hexagonal LaAlTeO6 in P6322 / a learned potential, quasi-harmonic to first order, on a structure that the potential relaxed and DFT didn't / thermal expansion along c at 300 K by a learned potential 3.1 10⁻⁶/K
orthorhombic LiLuF4 in Pbcn / r2SCAN / computed least direct gap 6.82 eV [measured: LiLuF4 (scheelite, I41/a): band gap 10.4 eV (single crystal)]
tetragonal Ru2ZrSb in I4/mmm / r2SCAN (remark: the magnetic order is undecided) / net magnetic moment 0.2 μB per atom
orthorhombic SrSb4Te6I2 in C2221 / r2SCAN / bulk modulus 12 GPa
orthorhombic Hf(CN2)2 in Pbcn / r²SCAN, without spin-orbit coupling, over all directions / mean electron effective mass 1.11 electron masses
trigonal GeSbTe in P3m1, temperature: 300, bands: hse06, carriers: electrons, doping: 19 / AMSET without the carriers' screening of phonons (r²SCAN's bands fitted to HSE06's, with spin-orbit coupling) / mobility of electrons at 300 K by AMSET 1028 cm²/(V s) / mobility of electrons at 300 K by AMSET along the second-best axis 828 cm²/(V s) / share of polar phonons in the pure crystal's scattering of electrons at 300 K 68 % / rate at which polar phonons scatter electrons in the pure crystal at 300 K 7.7 per ps / mobility with 10¹⁹ electrons per cm³ at 300 K by AMSET 871 cm²/(V s) / conductivity with 10¹⁹ electrons per cm³ at 300 K by AMSET 1421 S/cm
cubic Bi4Ti3O12 in I-43d / Slack's formula on r²SCAN's elastic constants / lattice thermal conductivity at 300 K by Slack's formula 2.0 W/(m K)
tetragonal CaZr2MoIn2 in P4/mmm / PBEsol / computed band gap 0.0 eV
cubic Li3LaTi2Ta2O12 in Pn-3 / HSE06 / net magnetic moment 0.0 μB per atom
trigonal K3PdAu5 in P-3m1 / r2SCAN / net magnetic moment 0.0 μB per atom
tetragonal RuBeSi(0 0 1) surface in I4mm / r2SCAN / surface energy 2.3 J/m²
orthorhombic CsRbCd3Te4 in Ima2 / r²SCAN+rVV10 / bulk modulus 20 GPa